Simulation summary

ωB97X-V run on the product complex of the gas-phase ligand exchange WH3(O)F + SiH4 → WH4(O) + SiH3F, singlet finished: Si–F distance (bond formed in the reaction) = 1.61 Å, bond order (Mayer) of the Si–F bond formed on going from reactants to products = 1.08
ωB97X-D3(BJ) run on reaction of SiF₃I with HI to form SiF₂I₂ and HF in the gas phase finished: length of the reacting Si–F bond in the first reactant = 1.58 Å, Mayer bond order of the reacting Si-F bond in the first reactant = 1.19, Hirshfeld atomic charge on silicon in reactant 1 = 0.53 e, internuclear distance of the reacting H–I bond in the second reactant = 1.61 Å, H-I Mayer BO (reacting bond, reactant 2) = 0.99
ωB97X-D3(BJ) run on the product complex of the gas-phase ligand exchange WH2F4 + SiH4 → WH3F3 + SiH3F, singlet finished: Si–F distance (bond formed in the reaction) = 1.66 Å, bond order (Mayer) of the Si–F bond formed on going from reactants to products = 0.85
ωB97X-D3(BJ) run on first-order saddle point on the gas-phase ligand-exchange pathway from RuH(O)F₃ + SiH₄ to RuH₂(O)F₂ + SiH₃F, on the singlet potential energy surface finished: Si-F distance (forming bond) = 2.26 Å, Mayer bond order of the forming Si-F bond = 0.20
ωB97X-D3(BJ) run on first-order saddle point on the gas-phase ligand-exchange pathway from InF₃ + SiCl₄ to InClF₂ + SiCl₃F, on the singlet potential energy surface finished: Si-F distance (forming bond) = 2.26 Å, Mayer bond order of the forming Si-F bond = 0.27
ωB97X-D3(BJ) run on the gas-phase ligand exchange SiF4 + AlI3 → SiF3I + AlFI2 finished: length of the reacting Si–F bond in the first reactant = 1.57 Å, Mayer bond order of the reacting Si-F bond in the first reactant = 1.20, Hirshfeld atomic charge on silicon in reactant 1 = 0.69 e, internuclear distance of the reacting Al–I bond in the second reactant = 2.43 Å, Al-I Mayer BO (reacting bond, reactant 2) = 1.29, Hirshfeld partial charge on the Al atom of the second reactant = 0.35 e